{"compound": "amorphous In-Ga-Zn-O (In:Ga:Zn = 5:1:3)", "system": "O atom (bonded to 1 In and 3 Zn at 2.04 to 2.12 Å), defect-free, melt-quenched sample 3", "method": "r2SCAN with semicore states", "remark": "such values missed their lab check; a learned potential made the glass", "¹⁷O NMR quadrupolar coupling parameter C_Q [MHz]": 2.16}
{"compound": "the gas-phase reaction CoF2 + NH3 → CoF(NH2) + HF", "method": "PBE0-D3(BJ)", "remark": "not checked against measurements", "ΔH(298 K) of reaction [kJ/mol]": 61.7, "reaction entropy at a temperature of 298 K and a pressure of 1 bar [J/(mol K)]": 13}
{"compound": "rutile TiO₂", "space_group": "P4₂/mnm", "system": "iron dopant on a titanium site, charge +1, spin 3/2, about C2v symmetry, nucleus: Fe with 6 O at 1.77 to 2.04 Å, part of the defect and with the most spin", "method": "PBEsol on HSE06 geometries", "remark": "transition-metal guests' couplings missed their lab check; this charge is never the stable one; the ground state is unsure; the orbital term is left out, and may be large", "isotropic ⁵⁷Fe hyperfine coupling constant A_iso [MHz]": -13.5, "anisotropic ⁵⁷Fe hyperfine coupling constant b (A∥ = a + 2b) [MHz]": -0.88}
{"compound": "Al", "space_group": "Fm-3m", "system": "(100) surface, 16.0 Å slab, relaxed in the 1×1 cell, cut between atomic planes 1.99 Å apart, for the Al atom 2.00 Å below the outermost atom", "method": "r2SCAN", "outward displacement from the ideal bulk position [Å]": 0.00, "lateral atomic relaxation from the bulk-truncated position [Å]": 0.00, "Bader charge [e]": 0.00, "minimum Al-Al distance [Å]": 2.823}
{"compound": "reaction CCHCHCHCHC* + O* → CCHCHCCHC* + OH* on the Ru(0001) surface", "method": "harmonic transition-state theory on r2SCAN+rVV10//rev-vdW-DF2", "remark": "the same calculation in rev-vdW-DF2 missed its lab check on barriers", "log10(kf/s⁻¹) at 200 °C, per site at unit coverages": -3.8, "log10(kf/s⁻¹) at 300 °C, per site at unit coverages": -0.7, "log10(kf/s⁻¹) at 400 °C, per site at unit coverages": 1.5, "log10 of the reverse rate coefficient in s⁻¹ per surface site at 300 °C, for unit coverages of the reacting species": 2.5}
{"compound": "reaction CH₂C(O)CCHCHC* + O* → CHC(O)CCHCHC* + OH* on the Rh(211) surface", "method": "rev-vdW-DF2", "remark": "this method missed its lab check", "activation energy relative to the separately adsorbed reactants [eV]": 1.32}
{"compound": "bulk crystalline ScF₃", "space_group": "Pm-3m", "system": "etch reaction ScF3(s) + 3 HI(g) → ScI3(g) + 3 HF(g)", "method": "HSE06-D3(BJ)//r2SCAN+rVV10", "remark": "only r2SCAN+rVV10 has a lab check's verdict", "overall energy of reaction per atom etched [eV]": 4.05}
{"compound": "gas-phase reaction Sb(OMe)3 + H2O → Sb(OH)(OMe)2 + MeOH", "method": "ωB97M(2)//PBE0-D3(BJ)", "remark": "not checked against measurements; the barrier from the reactants' complex may be much higher", "ΔH^‡ at 298 K for one step, referenced to isolated reactants [kJ/mol]": 38.8}